Task: estimate the RPBE//rev-vdW-DF2 result for the reaction Rh(cod)Cp(g) + 1/4 CH3OH(g) → Rh(s) + cod(g) + CpH(g) + 1/4 CO(g) (cod: 1,5-cyclooctadiene) (remark: this method missed its lab check, putting depositions too far uphill).
Answer: electronic reaction energy ΔEr 0.32 eV, Gibbs free energy of reaction at 200 °C and 1 bar partial pressure of each gas -0.64 eV, Gibbs free energy of reaction at 300 °C and 1 bar partial pressure of each gas -0.83 eV and Gibbs free energy of reaction at 400 °C and 1 bar partial pressure of each gas -1.02 eV

Q: What does optB88-vdW//rev-vdW-DF2 give for the reaction TaCl5(g) + 2 SiCl4(g) + 13/2 H2(g) → TaSi2(s) + 13 HCl(g) (remark: this method missed its lab check, putting depositions too far uphill)?
A: The electronic reaction energy ΔEr is 9.44 eV, the Gibbs free energy of reaction at 200 °C and 1 bar partial pressure of each gas is 6.82 eV, the Gibbs free energy of reaction at 300 °C and 1 bar partial pressure of each gas is 6.27 eV and the Gibbs free energy of reaction at 400 °C and 1 bar partial pressure of each gas is 5.72 eV.

Task: estimate the optB88-vdW//rev-vdW-DF2 result for the reaction Ru(cymene)(chd)(g) + 8 N2H4(g) → Ru(s) + 16 HCN(g) + 19 H2(g) (chd: 1,3-cyclohexadiene, cymene: p-cymene) (remark: this method missed its lab check, putting depositions too far uphill).
Answer: electronic reaction energy ΔEr 18.65 eV, Gibbs free energy of reaction at 200 °C and 1 bar partial pressure of each gas -4.16 eV, Gibbs free energy of reaction at 300 °C and 1 bar partial pressure of each gas -7.82 eV and Gibbs free energy of reaction at 400 °C and 1 bar partial pressure of each gas -11.54 eV

Q: What does RPBE//rev-vdW-DF2 give for the reaction Mo((CH3)3CN)2(N(CH3)2)2(g) + 6 (CH3)3CNH2(g) → Mo(s) + 12 CH3CH2CH3(g) + 5 N2(g) (remark: this method missed its lab check, putting depositions too far uphill)?
A: The electronic reaction energy ΔEr is -5.67 eV, the Gibbs free energy of reaction at 200 °C and 1 bar partial pressure of each gas is -13.82 eV, the Gibbs free energy of reaction at 300 °C and 1 bar partial pressure of each gas is -15.35 eV and the Gibbs free energy of reaction at 400 °C and 1 bar partial pressure of each gas is -16.85 eV.

Task: estimate the rev-vdW-DF2 result for the reaction W(C6H6)2(g) + 5 SiH2Cl2(g) → WSi2(s) + 3 SiCl2(g) + 6 C2H2(g) + 3 H2(g) + 4 HCl(g) (remark: this method missed its lab check, putting depositions too far uphill).
Answer: electronic reaction energy ΔEr 17.78 eV, Gibbs free energy of reaction at 200 °C and 1 bar partial pressure of each gas 9.66 eV, Gibbs free energy of reaction at 300 °C and 1 bar partial pressure of each gas 8.14 eV and Gibbs free energy of reaction at 400 °C and 1 bar partial pressure of each gas 6.61 eV

Q: What does RPBE//rev-vdW-DF2 give for the reaction Cu(P(CH3)3)(acac)(g) + 3 Al(CH3)3(g) → CuAl2(s) + Al(acac)(CH3)2(g) + P(CH3)3(g) + 7/16 CH2CCHCCH(g) + 77/16 CH4(g) (acac: acetylacetonate) (remark: this method missed its lab check, putting depositions too far uphill)?
A: The electronic reaction energy ΔEr is -3.16 eV, the Gibbs free energy of reaction at 200 °C and 1 bar partial pressure of each gas is -4.34 eV, the Gibbs free energy of reaction at 300 °C and 1 bar partial pressure of each gas is -4.58 eV and the Gibbs free energy of reaction at 400 °C and 1 bar partial pressure of each gas is -4.82 eV.

Task: estimate the r2SCAN+rVV10//rev-vdW-DF2 result for the reaction Ir(acac)3(g) + 57/2 O3(g) → Ir(s) + 9 CO2(g) + 6 CO(g) + 57/2 O2(g) + 21/2 H2O(g) (acac: acetylacetonate) (remark: this method missed its lab check, putting depositions too far uphill).
Answer: electronic reaction energy ΔEr -102.21 eV, Gibbs free energy of reaction at 200 °C and 1 bar partial pressure of each gas -119.80 eV, Gibbs free energy of reaction at 300 °C and 1 bar partial pressure of each gas -123.44 eV and Gibbs free energy of reaction at 400 °C and 1 bar partial pressure of each gas -127.01 eV

Task: estimate the optB88-vdW//rev-vdW-DF2 result for the reaction 2 Ni(PF3)4(g) + SiH3N(CH3)2(g) → Ni2Si(s) + 8 PF3(g) + CH3NCH2(g) + 2 H2(g) (remark: this method missed its lab check, putting depositions too far uphill).
Answer: electronic reaction energy ΔEr 3.67 eV, Gibbs free energy of reaction at 200 °C and 1 bar partial pressure of each gas -2.73 eV, Gibbs free energy of reaction at 300 °C and 1 bar partial pressure of each gas -3.90 eV and Gibbs free energy of reaction at 400 °C and 1 bar partial pressure of each gas -5.06 eV

Task: estimate the optB88-vdW//rev-vdW-DF2 result for the reaction Mo(PF3)6(g) + 2 SiH3CH3(g) → MoSi2(s) + 6 PF3(g) + 2 H2(g) + 2 CH4(g) (remark: this method missed its lab check, putting depositions too far uphill).
Answer: electronic reaction energy ΔEr 1.30 eV, Gibbs free energy of reaction at 200 °C and 1 bar partial pressure of each gas -3.90 eV, Gibbs free energy of reaction at 300 °C and 1 bar partial pressure of each gas -4.90 eV and Gibbs free energy of reaction at 400 °C and 1 bar partial pressure of each gas -5.88 eV

Q: What does r2SCAN+rVV10//rev-vdW-DF2 give for the reaction Ti(CH3)2Cp2(g) + 4 SiH3Cl(g) → TiSi2(s) + 2 SiCl2(g) + 6 C2H4(g) + 2 H2(g) (remark: this method missed its lab check, putting depositions too far uphill)?
A: The electronic reaction energy ΔEr is 4.25 eV, the Gibbs free energy of reaction at 200 °C and 1 bar partial pressure of each gas is 0.79 eV, the Gibbs free energy of reaction at 300 °C and 1 bar partial pressure of each gas is 0.04 eV and the Gibbs free energy of reaction at 400 °C and 1 bar partial pressure of each gas is -0.70 eV.